First-principles data

compound  system  functional  remark  ΔE_ads (negative means binding) [eV]
H2O on dehydrated amorphous SiO2 with strained, exposed Si and 1.4 free OH/nm²  adsorbed without dissociation, 0.69/nm²  ωB97M-V//r2SCAN+rVV10  the same calculation in r2SCAN+rVV10 missed its lab check; one small patch, and a learned potential made the glass; the surface is metastable, as it has a lower form; at best metastable, as a reacted form is lower in r2SCAN+rVV10  -1.04